DFT (PBE) gives Au2CuSn3 (Cmc21) (-1% biaxial strain in the (001) plane) a maximum distance from Au to its first-shell neighbors of 2.971 angstrom and a lattice strain Δd/d_0 of the (001) planes of 0.696 %.